Simulation summary

Task: estimate the DFT (r2SCAN) result for TiPd2Zn3 (P4mm).
Answer: mean Ti Bader volume 10.5 Å^3, mean Pd Bader volume 18.4 Å^3 and mean Zn Bader volume 13.3 Å^3

Task: estimate the DFT (r2SCAN) result for Pd$_4$CuTe (#63).
Answer: imaginary part of the dielectric constant due to interband transitions at 0.5 eV 83, imaginary part of the dielectric constant due to interband transitions at 0.75 eV 63, imaginary part of the dielectric constant due to interband transitions at 1 eV 47, imaginary part of the dielectric constant due to interband transitions at 1.25 eV 39, imaginary part of the dielectric constant due to interband transitions at 1.5 eV 28 and imaginary part of the dielectric constant due to interband transitions at 2 eV 21

Q: What does DFT (r2SCAN) give for KAu(SO$_4$)$_2$ (#15)?
A: The m$_e$* is 6.60 m₀.

Task: estimate the DFT (r2SCAN) result for Na$_3$AuIn$_2$ (#227).
Answer: imaginary part of the dielectric constant due to interband transitions at 0.5 eV 66, imaginary part of the dielectric constant due to interband transitions at 0.75 eV 48, imaginary part of the dielectric constant due to interband transitions at 1 eV 46, imaginary part of the dielectric constant due to interband transitions at 1.25 eV 25, imaginary part of the dielectric constant due to interband transitions at 1.5 eV 21 and imaginary part of the dielectric constant due to interband transitions at 2 eV 13

Task: estimate the r²SCAN+rVV10 result for ordered Sr$_2$Sb$_{0.5}$As$_{0.5}$ (#123) (remark: metallic, and in good metals electrons carry most of the heat).
Answer: electronic thermal conductivity at 300 K from the Wiedemann–Franz law (r2SCAN) 23 W/mK, Pugh's ratio B/G 1.81, longitudinal sound velocity 3.75 km s⁻¹, shear wave velocity 2.12 km s⁻¹, v$_m$ 2.35 km s⁻¹, Debye temperature 211 K and minimum lattice thermal conductivity 0.40 W/mK

Task: estimate the DFT (r2SCAN) result for Fe$_6$Pd$_{12}$Pt (#148).
Answer: modulus of the Fe atomic spin moment with SO coupling 3.38 μ_B, modulus of the Pd atomic spin moment with SO coupling 0.32 μ_B, modulus of the Pt atomic spin moment with SO coupling 0.24 μ_B and total spin moment (SOC included) 23.69 μB per formula unit

Q: What does hybrid DFT (HSE06) give for C$_{14}$H$_8$O$_4$ (#14)?
A: The theoretical smallest direct band-gap energy E$_g$,dir is 2.49 eV and the theoretical band gap with SOC is 2.43 eV.

Task: estimate the DFT (r2SCAN) result for ordered Ba$_{0.5}$Ca$_{0.5}$Ga$_2$O$_4$ (#44).
Answer: average QTAIM charge of Ba 1.65 e, average QTAIM charge of Ca 1.64 e, average QTAIM charge of Ga 1.90 e and average QTAIM charge of O -1.36 e

Task: estimate the r²SCAN shifted to the HSE06 gap result for LuF3 (P-3m1).
Answer: refractive index for 589 nm light polarised normal to the c axis 1.51 and n$_c$(589 nm) 1.52
In experiments on LuF3 (Pnma), the refractive index is 1.525 (at 589 nm, only one index listed).

Q: What does DFT (r2SCAN) give for NiRh3Pt4 (I4/mmm)?
A: The imaginary part of the dielectric constant due to interband transitions at 3 eV is 14 and the imaginary part of the dielectric constant due to interband transitions at 5 eV is 4.6.

Q: What does r²SCAN shifted to the HSE06 gap give for CsNa$_2$TlF$_6$ (#146)?
A: The refractive index for 589 nm light polarised normal to the c axis is 1.51 and the n$_c$(589 nm) is 1.50.

Task: estimate the DFT (r2SCAN) result for CaCrNb$_2$N$_4$ (#63).
Answer: magnitude of the Cr quadrupole coupling constant 7.13 MHz, highest pure quadrupole resonance frequency of chromium 3.69 MHz, V$_{zz}$ at the Nb nucleus 3.07 ×10²¹ V/m², Nb-site field-gradient asymmetry parameter 0.72, magnitude of the Nb quadrupole coupling constant 23.7 MHz and highest pure quadrupole resonance frequency of niobium 3.78 MHz